Eu(SH)I in P63mc by r2SCAN+rVV10 -> electron mass (in the ab plane) 0.62 m_e, electron mass (along c) 0.80 m_e
PuBiK2O6 in Fm-3m by HSE06 -> computed band gap 1.93 eV
Ce2(C3H2O6)3·6H2O in R32 by HSE06 -> computed least direct gap 4.00 eV
OsRuSb4 in P2/m by r²SCAN -> mean Bader charge (Ru) -0.39 e, mean Bader charge (Os) -0.58 e, mean Bader charge (Sb) 0.24 e
CuScSn2S5 in Cmc21 by r²SCAN -> mean electron mass 0.96 electron masses
MgBa2Cl6 in P21/c by r2SCAN+rVV10 -> volume 27.4 Å³ per atom
Cu9Ni3La in C2/m by r²SCAN -> interband ε2 (0.5 eV) 91, interband ε2 (0.75 eV) 59, interband ε2 (1 eV) 38, interband ε2 (1.25 eV) 32, interband ε2 (1.5 eV) 27, interband ε2 (2 eV) 20
VMnMg14O16 in Pmmm by r²SCAN -> mean spins with what they induce (Mn) 4.91 μB, mean spins with what they induce (V) 2.92 μB